First-principles data

* C18H20N2O14S2 (P-1): r2SCAN+rVV10 dE_g/dP 62.1 meV/GPa, theoretical band gap volume deformation potential -1.07 eV, theoretical volume deformation potential of the minimum direct band gap -1.12 eV, modulus of hydrostatic compression 17.3 GPa
* Sr$_2$Mn$_3$O$_8$ (C2/m): r2SCAN+U dE_g/dP 21.5 meV/GPa, theoretical band gap volume deformation potential -2.87 eV, theoretical volume deformation potential of the minimum direct band gap -2.89 eV, d ln μ/d ln V of the magnetic moment μ 0.42, modulus of hydrostatic compression 133 GPa